Computed values

crystal, symmetry, case, theory, remark, result
amorphous 2:1:3 indium-gallium-zinc oxide, -, "O atom (bonded to 2 In and 2 Zn; 3.58 Å from the defect) at an O vacancy with one H 2.2 Å away (charge -1; as H on metal; the missing O was bonded to 1 Ga and 2 Zn; the metals nearest to the vacant site are In at 1.6 Å, In at 1.8 Å, Ga at 2.5 Å, Zn at 2.6 Å and Zn at 3.2 Å)", r²SCAN, "not checked against measurements; a learned potential made the glass; the structure isn't a minimum in HSE06; metals trap two of the electrons, and in HSE06 such forms are almost never as stable as charge +1; includes a lasting rearrangement of the glass; without the cell's charged background, about 0.2 eV higher per unit of positive charge; with the core hole its sign may differ", "O 1s BE shift (initial state only) vs. mean O BE of the defect-free film 0.23 eV; O 1s BE shift (initial state only, same atom, defective minus pristine) -0.39 eV"
(101)-oriented alpha-cristobalite SiO2 with 4.9 Q3 Si-OH surface sites per nm², -, "band of the O-H stretch of weakly hydrogen-bonded OH bonded to Si (one mode per cell) at the reacting site before the step O-MoCl4* + H2S → O-MoCl3(SH)* + HCl (earlier: MoCl5 binds at O-H and loses Cl as HCl), lateral cell size 1.6 nm²", PBEsol, such values missed their lab check in r2SCAN+rVV10, band position (harmonic approximation) 3491 cm^-1
cubic TiRu, Pm-3m, "vacancy-assisted Pd migration, substituting for Ru, as a complex with a vacant Ru site", PBEsol on r²SCAN geometries, the same calculation in r2SCAN missed its lab check; an upper bound, E_a for diffusion at constant c_v 3.91 eV
amorphous gallium zinc oxide with an atomic Ga:Zn ratio of 1:5, -, "O atom (of a hydroxyl; neighbours Zn at 1.98 Å (which has 4 O), Zn at 2.07 Å (5 O), Zn at 2.40 Å (5 O); H at 0.977 Å; 0.98 Å from the defect) at interstitial H (charge +1; as a hydroxyl; nearest metals Zn at 2.4 Å, Zn at 2.5 Å, Zn at 2.6 Å, Zn at 2.8 Å and Zn at 2.8 Å)", HSE06 ΔSCF on r²SCAN geometries, "a learned potential made the glass; without the cell's charged background, about 0.2 eV higher per unit of positive charge", "O 1s chemical shift in binding energy, referenced to the average of all O sites in the defect-free film 0.81 eV"
(2×1)-reconstructed Si(100) surface with each dimer atom capped by a single H, -, "band of the C-H stretch of CH bonded to two C and Hf (8 modes per cell) at the reacting site after the step Si-H* + Hf(MeCp)2Me(OMe) → Si-Hf(MeCp)2(OMe)* + CH4, lateral cell size 1.2 nm²", rev-vdW-DF2, the product may have lower forms, intensity-weighted centroid of the harmonic frequencies 3135 cm^-1
a single Al adatom on bare GaAs(110), -, -, rev-vdW-DF2, the same calculation in r2SCAN+rVV10 missed its lab check on barriers, hopping barrier along the easiest diffusion direction 0.199 eV; hopping diffusion barrier E_hop along the next-easiest direction after the easiest 0.598 eV
hydrogenated amorphous Si network (H12Si108) in which 10% of the atoms are H, -, "reaction Si-Si + CH3OH → Si-OCH3 + H-Si of one molecule with one Si-Si bond, for a typical Si–Si bond of 2.38 Å, with 4 Si neighbors on the attacked atom and 4 on the leaving atom, whose other bonds make angles of 96°, 110° and 131° with this bond", PBE0-D3(BJ) on r²SCAN+rVV10 geometries, "barely checked against measurements; a learned potential made the glass; other bonds change too; probably about 0.2 eV too low, to judge by coupled cluster on molecules; the highest of 2 saddles", activation energy E_a from the lowest-energy pre-reaction state at the bond 2.90 eV
an extra Ir atom in porous organosilicate glass (SiCOH) with two methyl groups to three Si, -, "charge 0, mean over cells", DD-PBE0 on r²SCAN geometries, not checked against measurements; the glass is a bond-switching model; a saddle is unconfirmed, energy barrier to migrate 10 Å from the most stable site 2.13 eV
gaseous OCH2CF3, -, "name: 2,2,2-trifluoroethoxyl radical", binary-encounter-Bethe (BEB) theory on G0W0 levels//ωB97X-D3(BJ), not checked against measurements, electron-impact total ionization cross section (TICS) at 100 eV 8.72 Å²; electron-impact total ionization cross section (TICS) at 200 eV 7.90 Å²; electron-impact total ionization cross section (TICS) at 500 eV 5.16 Å²; electron-impact total ionization cross section (TICS) at 1000 eV 3.27 Å²
amorphous 2:3:1 indium-gallium-zinc oxide, -, "O atom (bonded to 3 In and 1 Ga; to 3 In and 1 Zn without the defect; 2.49 Å from the defect) at an O vacancy holding one H (charge +1; as H on metal; the missing O was bonded to 1 In, 1 Ga and 1 Zn; nearest metals In at 1.7 Å, Zn at 2.1 Å, Ga at 2.4 Å, In at 3.2 Å and In at 3.4 Å)", r²SCAN, such values missed their lab check; a learned potential made the glass; includes a lasting rearrangement of the glass, C_Q(¹⁷O) -2.88 MHz; electric-field-gradient (EFG) asymmetry η 0.50
cubic ordered Mg0.75Cd0.25Te, P-43m, "point defect Na_Cd, ordered compound, μ_i set to the pure elements", HSE06, a lower state may be missing; not checked against measurements, defect formation energy E^f for a mid-gap Fermi level 0.00 eV; equilibrium charge state for a mid-gap Fermi level -1 e; ΔE_f(q = +1) with the Fermi energy at the VBM 0.95 eV; ΔE_f(q = -1) with the Fermi energy at the VBM 1.37 eV
gaseous GaMe2Cl, -, name: chlorodimethylgallium, binary-encounter-Bethe (BEB) theory on G0W0 levels//ωB97X-D3(BJ), not checked against measurements, ionization rate constant K_iz for Maxwellian electrons at T_e = 2 eV 2.7e-16 m³/s; ionization rate constant K_iz for Maxwellian electrons at T_e = 3 eV 2.5e-15 m³/s; ionization rate constant K_iz for Maxwellian electrons at T_e = 5 eV 1.7e-14 m³/s; ionization rate constant K_iz for Maxwellian electrons at T_e = 10 eV 9.1e-14 m³/s
amorphous 3:1:1 indium-gallium-zinc oxide, -, "O atom (of a hydroxyl; neighbours Ga at 1.92 Å (which has 6 O), Zn at 2.03 Å (5 O), In at 2.59 Å (6 O); H at 0.984 Å; 0.98 Å from the defect) at interstitial H (charge +1; as a hydroxyl; nearest metals Ga at 2.4 Å, Zn at 2.4 Å, Zn at 2.7 Å, In at 3.0 Å and In at 3.2 Å), broadened by 1 eV, energy scale aligned to the experimental peak of ZnO", r²SCAN with half a core hole, not checked against measurements; a learned potential made the glass, "oxygen K-edge photoabsorption cross section at peak 1 of 2 1.01 Mb; σ_peak (O K-edge, 2nd of 2 peaks) 1.21 Mb"
amorphous Ga2O3, -, "O atom (bonded to 3 Ga; 3.99 Å from the defect) at an O vacancy (charge +2; the missing O was bonded to 3 Ga; nearest metals Ga at 1.9 Å, Ga at 2.1 Å, Ga at 2.4 Å, Ga at 3.5 Å and Ga at 3.5 Å)", r²SCAN, "not checked against measurements; a learned potential made the glass; without the cell's charged background, about 0.2 eV higher per unit of positive charge; with the core hole its sign may differ", "O 1s BE shift (initial state only) vs. mean O BE of the defect-free film -0.29 eV; O 1s BE shift (initial state only, same atom, defective minus pristine) 0.05 eV"
cubic AlAs, F-43m, "vacant Al site at the As-core 30° Shockley partial dislocation, Burgers vector 1/6⟨112⟩, line along ⟨110⟩, glide plane (111), core structure: glide set, with its core atoms paired along the line, one defect per 16.1 Å of line", r²SCAN, this method missed its lab check in Si, binding energy to the dislocation in charge state 0 (positive = attractive) 1.12 eV
wet-etch step in which aqueous H2O2 breaks the Zr-O bond of the ZrO2 cluster model Zr(OH)3-OZr(OH)3 while keeping its own O-O bond, -, "3 additional explicit water molecules, 1 M etchant, pathway in which the metal first binds the incoming group", ωB97M-V/SMD//B3LYP-D4, "this method missed its lab check; the metal has fewer neighbors than in many solids, so may react far more easily than its film; the metal may hold too few waters; ωB97M-V's barriers on metals are below measured ones; forms with a further bridge, which can be much lower, were left out", in vacuo electronic energy contribution to the free energy of activation at 25 °C 40.0 kJ/mol; continuum solvation term of the activation Gibbs energy ΔG‡ at 25 °C 13.2 kJ/mol; ΔZPE term of the free-energy barrier ΔG‡ at 25 °C 1.4 kJ/mol; thermal enthalpy correction to ΔG‡ (excluding ZPE) at 25 °C -1.7 kJ/mol; entropic contribution (−TΔS‡) to the Gibbs free energy of activation at 25 °C 0.8 kJ/mol
freestanding (110)-oriented tetragonal ZrO2 (P42/nmc) thin film with a thickness of 6 cation layers, -, "both surfaces with 1 × (2 Cl in place of one O) per 26 Å² cell each, indexed to a 3.6 Å × 3.6 Å × 5.2 Å cell", one-shot HSE06 on r²SCAN+rVV10 orbitals and geometries, not checked against measurements; the bare film is only metastable; it may have no barrier to the lower form; only metastable, "ΔE per O → 2 Cl exchange vs. the bare slab (HCl in, H2O out, negative if favorable) -1.233 eV; ΔIP vs. bare film (bulk VBM reference, mean of both surfaces) 0.91 eV"
O vacancy near the interface of HfO2/SiO2 on Si(001) (model 2), -, "1.1 Å into amorphous HfO2 from interface 3 (the second SiO2/HfO2 interface), site bonded to 2 Hf + 1 Si", HSE06, one site in one model; shallow levels aren't counted; includes a wider rearrangement of the stack; a lower structure may be missing, stable charge state at the Si VBM 2 e; equilibrium charge state at E_F = E_C in Si 0.00 e
gas-phase formation of Rh(CH3)F5 and In(CH3)2F from RhF6 and In(CH3)3 via ligand exchange, -, -, PBE0-D3(BJ)//ωB97X-D3(BJ), not checked against measurements; DFT didn't confirm the whole path, "transition-state enthalpy at 298 K relative to the separated reactants, quartet path, step 2 of 2 -293.9 kJ/mol"
bare β-Si3N4(0001), -, "Ga atom (in C2H5Ga; bonded to C, and to 3 N of the surface) of reacted GaEt3 (split into C2H5Ga (on N) and 2 × C2H5 (on Si)), coverage 0.67 per nm²", r²SCAN ΔSCF on r²SCAN+rVV10 geometries, "its lab check passed, but had no case like this; the surface is metastable, as it has a lower form; its calibration, in a metal, may not carry over; other products may be lower", binding energy E_b of the gallium 2p3/2 level with respect to the vacuum level of the surface without adsorbates (calibrated to one measured line) 1122.96 eV
amorphous 1:1:2 indium-gallium-zinc oxide, -, "O atom (bonded to 2 Ga and 2 Zn; 3.53 Å from the defect) at an O vacancy with one H 4.8 Å away (charge -1; as H on metal; the missing O was bonded to 1 In and 2 Zn; the metals nearest to the vacant site are In at 1.4 Å, Zn at 2.0 Å, Zn at 2.5 Å, Zn at 3.1 Å and Zn at 3.3 Å)", r²SCAN, "such values missed their lab check; a learned potential made the glass; metals trap two of the electrons, and in HSE06 such forms are almost never as stable as charge +1", C_Q(¹⁷O) -1.39 MHz; electric-field-gradient (EFG) asymmetry η 0.41
formation of [Ru(C2O4)2(OH)(H2O)]²⁻(aq) and H⁺(aq) from [Ru(C2O4)2(H2O)2]⁻(aq), -, "ligand, in any protonation state: oxalate", ωB97M-V/SMD//B3LYP-D4 with 12 explicit outer waters, this method missed its lab check; the method's mean absolute error on like measurements is 1.6 log units, acidity constant pK_a at 25 °C 7.9; ΔG°_rxn(25 °C) 45.1 kJ/mol
cubic Y2O3, Ia-3, "Al on Y's site, charge 0, C2 symmetry, atom: the defect's Al, with 4 O as neighbours", r²SCAN, -, highest local vibrational mode (LVM) frequency with only this atom allowed to move 418 cm^-1; single-atom vibrational frequency along the axis of intermediate stiffness with all other atoms frozen 406 cm^-1; lowest vibrational wavenumber from the single-atom partial Hessian (all other atoms frozen) 398 cm^-1
Au on Si's site with added H near the interface of SiO2 on Si0.75Ge0.25(001) strained to Si, -, 3.6 Å into the Si0.75Ge0.25 from interface 1, HSE06, one site in one model; not checked against measurements, "E_bind of H (isolated-atom reference, positive = stable against loss of the atom), same charge +1 with and without the atom 1.96 eV; E_bind of H (isolated-atom reference, positive = stable against loss of the atom), same charge 0 with and without the atom 1.98 eV; E_bind of H (isolated-atom reference, positive = stable against loss of the atom), same charge -1 with and without the atom 1.86 eV; E_bind of H (isolated-atom reference, positive = stable against loss of the atom), same charge -2 with and without the atom 2.26 eV; binding energy relative to an isolated H atom (positive if bound) with the Fermi level at the valence band maximum of Si0.75Ge0.25 1.98 eV; energy cost of removing the bound H as a free atom with E_F at mid-gap of Si0.75Ge0.25 1.86 eV"
wurtzite AlN, P63mc, "Pd on Al's site, charge -1, spin 1, about Cs symmetry", r²SCAN on HSE06 geometries, -, total spin-up minus spin-down population of the Al atoms 0.07 electrons; total spin-up minus spin-down population of the N atoms 0.83 electrons; total spin-up minus spin-down population of the Pd atoms 1.10 electrons
rutile TiO2 with 2 Ti replaced by Al and 1 oxygen vacancy in a supercell of 8 formula units, -, "lowest arrangement found, (101) film strained 50% of the way to the lattice of IrO2, space group P1", LDA, not checked against measurements; the film keeps a shear from its dopants' order, "basal-parameter misfit strain imposed on the film plane (+ tensile, − compressive) -0.71 %; in-plane strain ε_c imposed through lattice constant c (tensile > 0) 3.63 %"
CHNH2* → NH2* + CH* on the Sc/Si-terminated ScSi(010) surface (lattice parameters c < a < b), -, -, rev-vdW-DF2, -, "transition-state C–N bond length for the bond being broken 2.05 Å; imaginary frequency of the transition state (magnitude, rigid slab) 415 cm^-1; net QTAIM charge on the adsorbate in the transition state -1.53 e; zero-point energy correction to the forward activation energy -0.10 eV"
otherwise H-covered 2×1 surface of diamond(001), -, "reaction NH2* → NH* + H* (decomposition of an adsorbed fragment; the group's H moves to a surface C atom that is bonded to its site) at the two atoms of one dimer (C-NH2 and bare C), 1.01 nm² slab cell", transition-state theory on ωB97M-V//r²SCAN+rVV10, r2SCAN+rVV10 missed its lab check on barriers, "log10 k (s⁻¹) for barrier crossing from the initial state of the path, 700 °C 5.0; log10 k (s⁻¹) for barrier crossing from the initial state of the path, 900 °C 6.4; log10 k (s⁻¹) for barrier crossing from the initial state of the path, 1100 °C 7.4"
amorphous indium gallium oxide with an atomic In:Ga ratio of 1:2, -, "O atom (bonded to 1 In and 2 Ga; 3.24 Å from the defect) at an O vacancy (charge 0; the missing O was bonded to 1 In and 2 Ga; nearest metals Ga at 1.5 Å, In at 1.9 Å, Ga at 2.4 Å, In at 3.2 Å and Ga at 3.6 Å)", LAK on r²SCAN geometries, such values missed their lab check; a learned potential made the glass, C_Q(¹⁷O) 4.72 MHz
V_O + F near the interface of amorphous Al2O3 on single-layer MoS2, -, 1.5 Å from interface 1 on the amorphous Al2O3 side, HSE06+D3(BJ), one site in one model; not checked against measurements, "E_bind of F (isolated-atom reference, positive = stable against loss of the atom), same charge +1 with and without the atom 7.51 eV"
"layered hexagonal phase of ZnO containing sodium at 8.33% and gallium at 8.33% of the cation sites, constrained to stay flat", -, "fully relaxed, single Zn40Na4Ga4O48 SQS", LDA, not checked against measurements, a-axis lattice constant 3.403 Å; unit-cell edge c 4.376 Å
atomic F at the stepped Ir(211) surface, -, "1.4 F atoms per nm², energetically preferred site", rev-vdW-DF2, -, Δr_max (host atoms) 0.06 Å; elastic strain energy stored in the host lattice 0.09 eV